First-principles data

low-cristobalite SiO$_2$(101) (single-silanol coverage: 4.9 nm⁻²), band of the rock of CH3 bonded to Si (the highest in wavenumber of 3 such; 3 modes per cell) at the reacting site before the step O-SiMe3* + HfCl4 → O-HfCl3* + SiMe3Cl (earlier: SiMe3(NMe2) binds at O-H and loses NMe2 as HNMe2), A$_{cell}$ = 1.6 nm² by r2SCAN+rVV10 (remark: such values missed their lab check in r2SCAN+rVV10) -> intensity-weighted centroid of the harmonic frequencies 856 cm^-1, harmonic wavenumber ν̃ of the deuterated analogue (D instead of H) 753 cm^-1